Calculated properties

Within r2SCAN + harmonic transition-state theory, a regular Si-N bond near the interface of nitrided SiO2 on Si(001) (1.5 Å into the amorphous SiO2 from interface 1, total charge 0, reaction: Si-N + HF → Si-F + H-N) (remark: one path at one site in one model; may include a change elsewhere in the stack; only H's modes are counted, with one too many at the saddle; no tunnelling; not checked against measurements) is found to have a forward H/D kinetic isotope effect at 125 °C of 0.9, a forward H/D kinetic isotope effect at 400 °C of 1.0, a hydrogen-to-deuterium isotope effect on the backward reaction rate at 125 °C of 1.2 and a hydrogen-to-deuterium isotope effect on the backward reaction rate at 400 °C of 1.2.
normal O site near the interface of an amorphous Al2O3 film on amorphous InGa3Zn2O8 (2.8 Å into the amorphous InGa3Zn2O8 from interface 2, total charge +1, reaction: O-H → H on another O, sought towards the channel's middle) was studied in r2SCAN + harmonic transition-state theory (remark: one path at one site in one model; only H's modes are counted; no tunnelling; not checked against measurements), where its forward H/D kinetic isotope effect at 125 °C equals 3.7 and its forward H/D kinetic isotope effect at 400 °C equals 2.4.